First-principles data

Zn₅S₂Se₂Te [R3m, rhombohedral] by PBEsol (remark: without LO-TO splitting) => highest-frequency Γ mode without LO–TO splitting 327 cm^-1
Ba₃SrTa₂O₉ [P3̄m1, trigonal] by PBEsol (remark: without LO-TO splitting) => highest-frequency Γ mode without LO–TO splitting 828 cm^-1
CsRbPb₂STe₂ [Cm, monoclinic], [001]–[010] shear strain: +1.8% by r2SCAN (remark: without LO-TO splitting) => highest-frequency Γ mode without LO–TO splitting 228 cm^-1
HgZnSe₂ [I4̄2d, tetragonal] by PET-OMAD-S (machine-learned potential) (remark: without LO-TO splitting) => highest-frequency Γ mode without LO–TO splitting 218 cm^-1